DFT results

* ordered Zr0.25Ti0.75As0.5P0.5 (P3m1): DFT (r2SCAN) average Bader volume per Zr atom 13.7 Å³, average Bader volume per Ti atom 10.0 Å³, average Bader volume per As atom 24.4 Å³, average Bader volume per P atom 21.9 Å³
* Te (Pnnm): r2SCAN+rVV10 smallest tellurium–tellurium separation d_min 2.75 Å
* K3Mo4O13F·3H2O (P-1): DFT (r2SCAN) energy spacing of the two uppermost valence bands 0.00 eV
* C10H20F2N2O2Si2 (P21/c): r2SCAN+rVV10 n(N 2p) per atom summed over filled states 3.1, VBM-referenced center of mass of the occupied N 2p partial DOS -4.52 eV, n(H 1s) per atom summed over filled states 0.7, VBM-referenced center of mass of the occupied H 1s partial DOS -5.00 eV, n(Si 3p) per atom summed over filled states 1.5, VBM-referenced center of mass of the occupied Si 3p partial DOS -4.16 eV
* C4H5AgN2 (P21/c): r2SCAN+SOC electronic band gap at the r2SCAN+SOC level 3.76 eV
* Al2B24C (Pnn2): DFT (r2SCAN) electric field gradient V_zz at C 0.71 ×10²¹ V/m², C quadrupolar asymmetry parameter η_Q 0.38
* C15 Rh2Lu: DFT (r2SCAN) smallest rhodium–rhodium separation d_min 2.62 Å, nearest-neighbour Lu–Rh distance 3.07 Å
* Y2LaCaTe4 (P2/m): r2SCAN+rVV10 abs. cross section per particle volume (small sphere in water, 400–700 nm) 15 μm²/μm³, abs. cross section per particle volume (small sphere in water, 700–1350 nm) 26 μm²/μm³
* Co5MnO12 (C2/m): r2SCAN+U+rVV10 maximum sphere-projected spin moment 2.62 Bohr magnetons
* Rb2HgU3S8 (Cm): r2SCAN+rVV10 total spin magnetization with SOC 3.68 μB per formula unit
* Li5RuO5 (C2/m): DFT (r2SCAN) net magnetic moment μ 0.00 μB/atom
* KAcSnO4 (I4mm): DFT (r2SCAN) average K Bader charge 0.82 e, average Ac Bader charge 2.27 e, average Sn Bader charge 2.54 e, average O Bader charge -1.41 e
* ordered Hf0.25Zr0.75 (Imm2): DFT (r2SCAN) mean imaginary part of the interband dielectric function from 800 to 2500 nm 41
* Al2ZnCu9 (P4/mmm): DFT (r2SCAN) density of states at the Fermi energy 0.31 per eV per atom
* BiCo4O8 (C2/m): r2SCAN+U effective electron mass at 6° to the a direction 5.8 mₑ, electron effective mass along the b axis 11 mₑ, electron effective mass in a direction tilted 6 degrees from the perpendicular to the ab plane 26 mₑ
* Sc5Nb (Cmmm): DFT (r2SCAN) average Bader volume per Sc atom 18.6 Å³, average Bader volume per Nb atom 46.8 Å³